## TaNbBeB in Amm2
r²SCAN results
mean atomic volume: 12.1 Å^3/atom

## La5InAl5 in P-6m2
r²SCAN results
product of resistivity and electron mean free path along the least favourable axis: 32.1 ×10⁻¹⁶ Ω m²

## Sc(SO4)Cl in P4/nmm
r²SCAN results
electron effective mass: 2.00 m₀

## SrZn2F6 in P-31m
r²SCAN results
compression modulus: 75 GPa

## Pd5Pt6Zn in Immm
r²SCAN results
R at λ = 450 nm: 67 %
R at λ = 550 nm: 72 %
R at λ = 633 nm: 75 %
R at λ = 650 nm: 76 %

## Dy(OH)2Cl in P2_1/m
r2SCAN+rVV10 shifted to the HSE06 gap results
remark: 4f levels left out
absorption threshold for vertical transitions at α = 1 μm⁻¹: 7.09 eV
theoretical E_onset − Eg: 0.83 eV
absorption threshold for vertical transitions at α = 10 μm⁻¹: 7.41 eV
direct absorption coefficient at 589 nm: 0.00 per μm
maximum theoretical PV efficiency for a 0.5-micrometer-thick absorber (direct absorption only): 0.0 %

## MoMnNi6 in P4/mmm
r²SCAN results
C11: 311 GPa
C12: 166 GPa
C13: 169 GPa
C33: 301 GPa
C44: 139 GPa
C66: 137 GPa

## YCrF5 in P2_1/c
r2SCAN+U results
mean net atomic charge of Y from Bader analysis: 2.42 e
mean net atomic charge of Cr from Bader analysis: 1.59 e
mean net atomic charge of F from Bader analysis: -0.80 e

## Mg12RuIn6 in R-3
r²SCAN results
CIE L*: 89
CIELAB a* (+ red, − green): 0.00
CIELAB yellow-blue coordinate b*: -1
C* (CIELAB color): 1

## NaPH2Se2 in C2/m
HSE06 results
theoretical lowest direct bandgap: 3.12 eV
theoretical electronic band gap Eg with SOC included: 3.06 eV

## GaGeO3 in P-31m
r²SCAN results
4p-projected electron count per Ge site in the occupied bands: 1.3
DOS-weighted average of E − E_VBM over occupied Ge 4p states: -4.03 eV
2p-projected electron count per O site in the occupied bands: 5.0
DOS-weighted average of E − E_VBM over occupied O 2p states: -2.93 eV

## Y6NiI10 in P-1
r2SCAN+rVV10 results
energy above the hull (EAH): 0.0 meV per atom
energy of cohesion: 4.08 eV/atom
mass density: 5.02 g/cc
energy of formation including the spin-orbit interaction: -1.391 eV/atom

## BaNbS3 in P6_3/mmc
HSE06 results
theoretical Eg: 0.00 eV

## TlCdVF6 in Imma
r2SCAN+U results
electron density-of-states effective mass: 35 m₀
NC (300 K): 5.2e+21 cm^-3
energy of the next same-spin conduction band above the lowest conduction band: 0.00 eV
effective hole mass: 8.6 m₀
hole density-of-states effective mass: 10 m₀
effective density of states for holes at T = 300 K: 8.1e+20 cm^-3

## SrRuRh2Ga4 in R-3m
r²SCAN results
formation energy: -0.59 eV/atom

## La3Ga4Cl in I4/mcm
r²SCAN results
plasma energy ħω_p: 2.61 eV
root-mean-square Fermi velocity: 4.54 ×10⁵ m/s
ρ0 × λ: 34.4 ×10⁻¹⁶ Ω m²
lowest free-carrier plasma energy: 2.48 eV
ωp,max: 2.86 eV
resistivity–mean free path product along the best axis: 28.5 ×10⁻¹⁶ Ω m²

## Sr2Cu2HfSe5 in C2/m
r²SCAN results
formation energy: -1.45 eV/atom

## La2FeSn4 in Amm2
r²SCAN results
C11: 125 GPa
C12: 27.3 GPa
C13: 39.6 GPa
C22: 114 GPa
C23: 40.0 GPa
C33: 83.8 GPa

## PbSe2O5 (lead diselenite) in P2_1/c
r2SCAN + SOC results
SOC-induced valence-band spin splitting: 0.00 meV
linear-in-k valence-band spin-splitting parameter: 0.00 eV Å
spin-splitting energy ΔE (CB): 0.00 meV
spin-splitting coefficient αCB: 0.00 eV Å

## C28H32N2Si2 in P-1
r2SCAN+rVV10 shifted to the HSE06 gap results
long-wavelength refractive index: 1.84
optical permittivity ε_opt: 3.39
refractive index at a wavelength of 589 nm: 1.95
birefringence in the long-wavelength limit: 0.584
589 nm birefringence: 0.790
absorption threshold for vertical transitions at α = 1 μm⁻¹: 3.23 eV

## MnH2Te2 in C2/m
r2SCAN+rVV10 results
mean net atomic charge of Mn from Bader analysis: 0.86 e
mean net atomic charge of H from Bader analysis: -0.01 e
mean net atomic charge of Te from Bader analysis: -0.42 e

## ErZnAl in P6_3/mmc
r²SCAN results
shear modulus: 60.7 GPa
E: 145 GPa
Poisson's ratio (μ): 0.19
mass density: 7.20 g/cc
bulk modulus (K): 76.5 GPa
universal anisotropy: 0.53

## Cs(NH3)NH2 in Pnma
r2SCAN + SOC results
SOC-induced valence-band spin splitting: 0.00 meV
linear-in-k valence-band spin-splitting parameter: 0.00 eV Å
spin-splitting energy ΔE (CB): 0.00 meV
spin-splitting coefficient αCB: 0.00 eV Å

## Mg4PdGa3 in Pmm2
r²SCAN results
Vzz(Pd): -2.42 ×10²¹ V/m²
Pd-site field-gradient asymmetry parameter: 0.20
absolute value of eQV_zz/h at the palladium nucleus: 38.6 MHz
position of the highest-frequency peak in the palladium NQR spectrum: 11.5 MHz